1. yttrium aluminum nitride Y3AlN4 (P-43m, #215), Vac_N⁰ defect, 32 atoms per supercell: DFT (PBE) (remark: doubtful) total spin magnetic moment of the cell 0.333 Bohr magnetons, highest spin magnetic moment among all atomic sites 0.108 Bohr magnetons
2. magnesium zinc oxide MgZnO2 (R-3m, #166), Vac_Mg⁰ defect, 28 atoms per supercell: DFT (PBEsol) (remark: doubtful: the moment doesn't fit the electron count, so bands are partly filled on this k-mesh) total spin magnetic moment of the cell 1.694 Bohr magnetons, highest spin magnetic moment among all atomic sites 0.136 Bohr magnetons
3. Be4CdS3Se2 (R3m, #160), Be_S⁰ defect (site 1 of 3), 40 atoms per supercell: r2SCAN+D3(BJ)-ATM (remark: doubtful) total spin magnetic moment of the cell 2 Bohr magnetons
4. ScSbSeTe2 (Cm), Sn substituting for Sc (9-fold site), 1 in 6: PBE+D3(BJ) (remark: doubtful) total spin magnetic moment of the cell 0.463 Bohr magnetons, highest spin magnetic moment among all atomic sites 0.075 Bohr magnetons
5. InSSe2Y, Ca_Y defect in a sheet, with 25% calcium: DFT (r2SCAN) (remark: doubtful) total spin magnetic moment of the cell 1 Bohr magnetons
6. Ge2N8Si3Sn (Pm, #6), Al_Si defect (site 2 of 3), 1/9 substitution: DFT (PBE) (remark: doubtful: the moment doesn't fit the electron count, so bands are partly filled on this k-mesh) total spin magnetic moment of the cell 0.807 Bohr magnetons, highest spin magnetic moment among all atomic sites 0.138 Bohr magnetons
7. BNa2O3Rb (Pmmn, #59), Si_B defect, 1/4 substitution: DFT (PBE) total spin magnetic moment of the cell 1 Bohr magnetons, highest spin magnetic moment among all atomic sites 0.145 Bohr magnetons
8. Mo2S2SeTe (P3m1, #156), Mo_Te⁰ defect, 24 atoms per supercell: DFT-LDA total spin magnetic moment of the cell 1.996 Bohr magnetons, highest spin magnetic moment among all atomic sites 1.385 Bohr magnetons